- amorphous HfO2 with 6.7 OH/nm², reaction O-H* + Hf(OiPr)4 → O-Hf(OiPr)3* + iPrOH (Hf(OiPr)4 = tetraisopropoxohafnium) at a full inhibitor layer of aniline (bound by aniline + OH* → C6H6N* + H2O; 4.2 per nm²), less one molecule per cell,, 1.19 nm² cell, gas at 10 Pa: transition-state theory on r2SCAN+rVV10 (remark: not checked against measurements; a surface atom is drawn up, over an unknown barrier; crowded by its periodic images; from a constrained structure, not a true saddle; one patch of a glass that a learned potential made; the true top may be higher; with estimated vibrations) log10 of net reaction events per site per second at 150 °C, disregarding competing reactions -6.3, log10 of net reaction events per site per second at 250 °C, disregarding competing reactions -6.4, log10 of net reaction events per site per second at 350 °C, disregarding competing reactions -6.4